First-principles data

| compound | system | method | remark | magnetic moment within the departing fragment's atomic spheres at 26.04 fs [Bohr magnetons] | magnetic moment within the departing fragment's atomic spheres at 50.04 fs [Bohr magnetons] | magnetic moment within the departing fragment's atomic spheres at 80.04 fs [Bohr magnetons] | magnetic moment within the departing fragment's atomic spheres at 113.04 fs [Bohr magnetons] | magnetic moment within the departing fragment's atomic spheres at 149.04 fs [Bohr magnetons] | magnetic moment within the departing fragment's atomic spheres at 191.04 fs [Bohr magnetons] |
|---|---|---|---|---|---|---|---|---|---|
| amorphous HfO2 initially with 6.7 OH per nm², after 6.7 per nm² of the OH were replaced with Br | recoil ejection of HfBr3 from the surface, outward-normal kick to the whole HfBr3 group incl. shared ligands, 2 Hf-O and 1 Br-Hf bonds to the surface, Hf 2.07 Å below the highest atom, 1.19 nm² cell, 0 K, one trajectory, 10.58 eV recoil, departing fragment = kicked atoms plus ligands that stayed on them, minus any that broke away | r2SCAN molecular dynamics | a learned potential made the glass | 0.00 | 0.00 | 0.00 | 0.00 | 0.00 | 0.00 |